DFT results

rutile germania, [001], [110] shear strain component = +4.5%
functional: DFT (r2SCAN)
E_strained − E_unstrained: 9.326 meV per atom
shear stress component: 7.137 GPa

Sb2Se2Te [R-3m], +1.5% shear strain between [11-20] and [0001]
functional: MACE-MPA-0+D3(BJ) (machine-learned potential)
E_strained − E_unstrained: 0.494 meV per atom
shear stress component: 0.376 GPa

Ag₅Sn [No. 189], under biaxial strain of +1% in the (0001) plane
functional: DFT (PBEsol)
remark: doubtful
E_strained − E_unstrained: 1.992 meV per atom

wurtzite boron phosphide, uniaxial strain ∥ [0001]: -2.4%
functional: SOGGA11
E_strained − E_unstrained: 10.19 meV per atom
σ (uniaxial, tension positive): -11.94 GPa

InS (indium monosulfide) [No. 58], biaxially strained by +1% in the (001) plane, cell otherwise fixed
functional: vdW-DF2
E_strained − E_unstrained: 1.008 meV per atom
mean in-plane stress σ∥ (positive = tensile): 0.643 GPa

PtS [P42/mmc], -1.5% biaxial strain in the (100) plane
functional: DFT (PBEsol)
E_strained − E_unstrained: 8.662 meV per atom
mean in-plane stress σ∥ (positive = tensile): -4.897 GPa

Ga3B4P7 [I-4m2], -2% biaxial strain in the (100) plane
functional: r²SCAN+D4
E_strained − E_unstrained: 12.03 meV per atom
mean in-plane stress σ∥ (positive = tensile): -6.631 GPa

MgLaCuP2 [P3m1], -1.6% biaxial strain in the (11-20) plane
functional: DFT (r2SCAN)
E_strained − E_unstrained: 5.588 meV per atom
mean in-plane stress σ∥ (positive = tensile): -2.769 GPa

TeSe₃O₈ [No. 40], uniaxial strain ∥ [010]: -3%
functional: r²SCAN+rVV10+SOC
E_strained − E_unstrained: 1.327 meV per atom
σ (uniaxial, tension positive): -0.986 GPa

Mg₂CdZn₃O₆ [No. 156], biaxially strained by +1.6% in the (101̄0) plane, cell otherwise fixed
functional: DFT (PBEsol)
E_strained − E_unstrained: 6.080 meV per atom
mean in-plane stress σ∥ (positive = tensile): 5.805 GPa

InN (indium nitride) [No. 216], uniaxial strain ∥ [110]: +1%
functional: PET-MAD-S 1.6 (machine-learned potential)
E_strained − E_unstrained: 0.604 meV per atom
σ (uniaxial, tension positive): 1.327 GPa

zircon-type lutetium phosphate [No. 141], uniaxial strain ∥ [001]: -1.5%
functional: DFT (PBEsol)
E_strained − E_unstrained: 2.642 meV per atom
σ (uniaxial, tension positive): -4.998 GPa

rocksalt tin monoselenide, uniaxial strain ∥ [110]: +1.2%
functional: DFT (r2SCAN)
E_strained − E_unstrained: 0.717 meV per atom
σ (uniaxial, tension positive): 0.730 GPa

NaLuS₂ (sodium lutetium sulfide) [No. 166], under biaxial strain of -1.5% in the (0001) plane
functional: DFT (PBEsol)
E_strained − E_unstrained: 3.916 meV per atom
mean in-plane stress σ∥ (positive = tensile): -2.019 GPa

Ga4As2BiP [I-4], +1.6% biaxial strain in the (110) plane, other dimensions held
functional: DFT (PBEsol)
E_strained − E_unstrained: 5.632 meV per atom
mean in-plane stress σ∥ (positive = tensile): 2.286 GPa

AgInSn₂ [No. 123], [100], [001] shear strain component = +4.5%
functional: DFT (PBEsol)
remark: doubtful
E_strained − E_unstrained: 0.229 meV per atom